First-principles data

Al6Ni7Si2 (R-3m); r²SCAN; volume: 12.0 Å³/atom
La4KTe5 (R-3m); r2SCAN+rVV10; volume: 35.4 Å³/atom
Al3Be3Cu4YCa (C2); r²SCAN; volume: 14.7 Å³/atom
NaSi3As3 (P63/m); r2SCAN+rVV10; volume: 27.2 Å³/atom
MgLi2Si2Te2Se4 (P1); r²SCAN; volume: 26.6 Å³/atom
AuGe2 (Cmcm); r²SCAN; volume: 21.7 Å³/atom
Al2PdNi (P4/mmm); r²SCAN; volume: 13.0 Å³/atom
CaLaTe2 (P4/mmm); r2SCAN+rVV10; volume: 32.9 Å³/atom
Mo3(P2O7)2 (P-1); r²SCAN; volume: 12.9 Å³/atom
SnGa2MgLi4O8 (P43212); r²SCAN; volume: 9.3 Å³/atom
Sc3CH3F8 (Cm); r²SCAN; volume: 14.0 Å³/atom
Ta12Na5N20 (C2/m); r²SCAN; volume: 12.0 Å³/atom
BiPt5Pd2 (I4/mmm); r2SCAN+rVV10; volume: 16.0 Å³/atom
W2AlCsO8 (P-3m1); r²SCAN; volume: 18.3 Å³/atom
TaW7 (Im-3m); r2SCAN+rVV10; volume: 16.0 Å³/atom
Rb7AsS2 (Cmcm); HSE06+D3; volume: 35.4 Å³/atom
CaCu2Be2Si (Cmmm); GGA-PBEsol; volume: 13.2 Å³/atom
Al2GaN3 (Imm2); r²SCAN; volume: 10.7 Å³/atom
TcSi23O47B (P1); r²SCAN; volume: 12.8 Å³/atom
SnGeSi2 (I-42d); r²SCAN; volume: 24.1 Å³/atom
Hg14CuAg8GdB8Se32 (P-4); r2SCAN+rVV10; volume: 23.5 Å³/atom
Au5Cu3Pt6PdRu6 (Cm); r²SCAN; volume: 14.8 Å³/atom
Ti6Ga6Zn11O32 (R-3m); HSE; volume: 10.8 Å³/atom
SrTl2O2 (R-3m); rev-vdW-DF2; volume: 21.0 Å³/atom